clean GaN(10-10) slab, surface Ga atom (bonded to 3 N, and to Cl of the adsorbate; level with the adsorbate-free surface's top heavy atom; one of 2 alike) beside intact adsorbed AlCl3, at a coverage of 1.01/nm² | HSE06 ΔSCF on r2SCAN+rVV10 geometries (remark: its lab check passed, but had no case like this; its calibration, in a metal, may not carry over; at best metastable, as a reacted form is lower) | core-level Ga 2p3/2 binding energy (from the vacuum level of the adsorbate-free surface, calibrated to one measured line) 1121.85 eV
OH-terminated amorphous InGaZnO4 (6.9 OH nm⁻²), surface Ga atom (bonded to 4 O, and to O of the adsorbate; 1.1 Å below the adsorbate-free surface's top heavy atom) beside the adsorbed product of the step O-MoF5* + H2O → O-MoF4(OH)* + HF (earlier: MoF6 binds at O-H and loses F as HF), at a coverage of 0.86/nm² | HSE06 ΔSCF on r2SCAN+rVV10 geometries (remark: its lab check passed, but had no case like this; one small patch, and a learned potential made the glass; the surface is metastable, as it has a lower form; its calibration, in a metal, may not carry over; the product may have lower forms) | core-level Ga 2p3/2 binding energy (from the vacuum level of the adsorbate-free surface, calibrated to one measured line) 1122.41 eV
OH-covered β-Ga2O3(010) (terminal hydroxyl density 5.8 nm⁻², bridging hydroxyl density 5.8 nm⁻²), Ga atom (in C4H10GaO3; bonded to 2 C, and to 2 O of the surface) of the adsorbed product of the step O-GaEt2* + O3 → O-GaEt(CH2CH2-OOOH)* (earlier: GaEt3 binds at O-H and loses Et as C2H6), at a coverage of 0.73/nm² | r2SCAN ΔSCF on r2SCAN+rVV10 geometries (remark: its lab check passed, but had no case like this; its calibration, in a metal, may not carry over; the product may have lower forms) | core-level Ga 2p3/2 binding energy (from the vacuum level of the adsorbate-free surface, calibrated to one measured line) 1122.04 eV